Calculated properties

formula & space group & system & functional & remark & result & experiment \\
\hline
KCrO$_{2}$ (potassium chromium oxide) & P6$_{3}$/mmc, #194 & (11$\bar{2}$0)-oriented surface, film 6.1 angstroms in thickness & GGA-PBEsol & not the ground state & E$_{vac}$ − E$_{VBM}$ 1.58 eV & - \\
ZrTa$_{2}$WC$_{4}$ (zirconium tantalum tungsten carbide) & I$\bar{4}$m2, #119 & (100)-oriented surface, film 4.5 angstroms in thickness & HSE & doubtful & density of electronic states g(E) within roughly 0.2 eV on either side of the Fermi level 0.229 states/eV per atom & - \\
ordered Sc$_{0.5}$In$_{0.5}$N(11$\bar{2}$0) & P3m1, #156 & film 8.9 angstroms in thickness & HSE & - & computed minimum direct band gap 1.970 eV & - \\
Pt$_{2}$B (platinum boride) & P6$_{3}$/mmc, #194 & cadmium replacing platinum (CdPt), on 1 of 16 sublattice sites & optPBE-vdW & doubtful: it includes the strain energy of another functional's geometry & substitution energy 0.05 eV & - \\
Hf-Al compound Hf$_{3}$Al$_{2}$ & P4$_{2}$/mnm, #136 & - & HSE & doubtful: it includes the strain energy of another functional's geometry & enthalpy of formation -0.38 eV atom⁻¹ & - \\
Ru-Rh compound RuRh & P$\bar{3}$m1, #164 & (10$\bar{1}$1)-oriented surface, film 9.0 angstroms in thickness & r2SCAN+SOC & - & density of electronic states g(E) within roughly 0.2 eV on either side of the Fermi level 1.320 states/eV per atom & - \\
Nb$_{3}$B$_{2}$ (niobium boride) & P4/mbm, #127 & (101)-oriented surface, film 7.2 angstroms in thickness & HISS & - & workfunction 3.68 eV & Nb3B2 (P4/mbm): work function 3.37 eV (298 K) \\
Cu-Zn-Al compound Cu$_{2}$ZnAl$_{2}$ & Pmmn, #59 & (100)-oriented surface, film 6.1 angstroms in thickness & HISS & - & density of electronic states g(E) within roughly 0.2 eV on either side of the Fermi level 0.280 states/eV per atom & - \\
Ru-Al compound RuAl$_{2}$ & I4/mmm, #139 & antimony replacing aluminum (SbAl), on 1 of 32 sublattice sites & r²SCAN & - & a 3.144 Å; unit cell dimension c 8.434 Å; doped-site bond distance d$_{avg}$, averaged over the 14 nearest neighbours 2.860 Å; change in average atomic volume 1.255 % & - \\
hexagonal Cu$_{3}$P & - & arsenic replacing phosphorus (AsP), on 1 of 6 sublattice sites & SG4 & - & density of electronic states g(E) within roughly 0.4 eV on either side of the Fermi level 0.167 states/eV per atom & - \\
Sn$_{2}$CdTe$_{3}$ (tin cadmium telluride) & Fmmm, #69 & - & GGA-PBEsol & - & density of electronic states g(E) within roughly 0.4 eV on either side of the Fermi level 0.245 states/eV per atom & - \\
La5CoAu2 & Pbam & - & r2SCAN+rVV10 & - & enthalpy of formation -0.47 eV atom⁻¹ & - \\
Ti$_{2}$ZrNi$_{4}$Si$_{4}$ (titanium zirconium nickel silicide) & Immm, #71 & - & GGA-PBEsol & - & volume per atom 13.0 Å³ per atom & - \\
GaPSe$_{4}$ & P$\bar{4}$2c, #112 & tellurium replacing selenium (TeSe), on 1 of 32 sublattice sites & HSE06+D3(BJ) & doubtful: it includes the strain energy of another functional's geometry & substitution energy 0.56 eV & - \\
antiperovskite AuRb$_{3}$O & Pm$\bar{3}$m, #221 & - & B1WC & - & computed maximum gap around the Fermi energy 1.074 eV; computed gap between the highest occupied and lowest unoccupied levels 1.074 eV & - \\
L12 PtFe$_{3}$ & - & - & BEEF-vdW & - & density of electronic states g(E) within roughly 0.4 eV on either side of the Fermi level 1.090 states/eV per atom; spin polarization P close to the Fermi level -59.45 %; largest local spin magnetic moment μ$_{spin}$ 2.750 Bohr magnetons & ordered moment 2.7 μB (Cu3Au type, for Fe, 4.2 K, atomically ordered) \\
BaSe2 & C2/c & - & PET-OMAD-S+D3(BJ) (machine-learned potential) & - & enthalpy of formation -1.40 eV atom⁻¹ & - \\
Ga$_{2}$AlIn$_{2}$Sc$_{2}$N$_{7}$ & Cm, #8 & - & BEEF-vdW & - & CBM effective mass 0.22 m_e & - \\
Mg$_{2}$Si (magnesium silicide) & P4/nmm, #129 & (100)-oriented surface, film 8.3 angstroms in thickness & HSE & - & computed band gap 0.00 eV & bulk Mg2Si (antifluorite, Fm-3m): band gap 0.77 eV (0 K) \\
MgPd3P & P-1 & neutral Pd-on-P antisite, 30-atom cell, from the pure elements & HSE & doubtful: it includes the strain energy of another functional's geometry & formation energy 1.82 eV & - \\
Hf$_{2}$Si (hafnium silicide) & I4/mcm, #140 & niobium replacing hafnium (NbHf), doped with 6.25% niobium & SOGGA11 & - & density of electronic states g(E) within roughly 0.4 eV on either side of the Fermi level 0.460 states/eV per atom & - \\
RbAlO$_{2}$ (rubidium aluminum oxide) & I$\bar{4}$2d, #122 & (110)-oriented surface, film 4.0 angstroms in thickness & r²SCAN & - & electron affinity χ 1.59 eV & - \\
Ta-Nb-W-Mo compound Ta$_{2}$Nb$_{2}$W$_{7}$Mo & P3m1, #156 & neutral niobium vacancy (VNb) (14-fold site), 36-site supercell, all Δμ = 0 relative to the elemental phases & rMS-RPBEl & doubtful: it includes the strain energy of another functional's geometry & formation energy 4.57 eV & - \\
YRu6As4 & P-6m2 & neutral Y interstitial, 33-atom cell, from the pure elements & r²SCAN & - & formation energy 5.35 eV & - \\
BiSbOS$_{2}$ & P4/nmm, #129 & phosphorus replacing sulfur (PS) (1-fold site), doped with 25% phosphorus & PBEsol+SOC & doubtful: the moment doesn't fit the electron count, so bands are partly filled on this k-mesh & net spin magnetic moment per cell 0.649 Bohr magnetons; largest local spin magnetic moment μ$_{spin}$ 0.177 Bohr magnetons; maximum absolute site-resolved orbital moment m$_{orb}$ 0.018 Bohr magnetons & - \\
In$_{6}$Te$_{2}$Se$_{3}$S & P3m1, #156 & tin replacing indium (SnIn) (site 6 of 6), on 1 of 18 sublattice sites & HSE06+D3(BJ) & doubtful: the k-mesh, or the interpolation on it, may be too coarse & computed maximum gap around the Fermi energy 0.772 eV; net spin magnetic moment per cell 1 Bohr magnetons; largest local spin magnetic moment μ$_{spin}$ 0.148 Bohr magnetons & - \\
Mo-Al compound MoAl$_{5}$ & C2/c, #15 & - & HSE12 & - & density of electronic states g(E) within roughly 0.4 eV on either side of the Fermi level 0.205 states/eV per atom & - \\
SrMg3ZnO5 & Cm & - & HSE & - & computed band gap 4.21 eV & - \\
CrPS3Te & C2/m & sheet, 1 layer & LDA & - & magnetic moment 0.50 μB/atom & - \\
HgCu$_{2}$GeTe$_{2}$S$_{2}$ & Pmn2$_{1}$, #31 & - & WC & doubtful: it includes the strain energy of another functional's geometry & enthalpy of formation -0.16 eV atom⁻¹ & - \\
Y$_{6}$ScGaN$_{8}$ (yttrium scandium gallium nitride) & R$\bar{3}$m, #166 & neutral yttrium vacancy (VY) (site 3 of 3), 48-atom simulation cell & r2SCAN+D3(BJ)-ATM & doubtful: the moment doesn't fit the electron count, so bands are partly filled on this k-mesh & net spin magnetic moment per cell 2.232 Bohr magnetons; largest local spin magnetic moment μ$_{spin}$ 0.377 Bohr magnetons & - \\
Ca-Al compound Ca$_{2}$Al$_{3}$ & Fdd2, #43 & (100)-oriented surface, film 12.7 angstroms in thickness & PET-MAD-S 1.6 (machine-learned potential) & - & surface energy per unit area 0.92 J/m2 & - \\